crystal & theory & Al-H distance in the transition state (breaking bond) [Å] & H-Ta distance in the transition state (forming bond) [Å] & magnitude of the transition state's imaginary frequency (rigid slab) [cm-1] & net Bader charge on the adsorbate in the transition state [e] & zero-point correction to the forward barrier [eV] \\
\hline
the reaction AlH3I* + TaI4* → TaHI4* + AlH2I* on Al-terminated Al3Ta(110) & rev-vdW-DF2 & 2.15 & 3.00 & 278 & -2.82 & -0.04 \\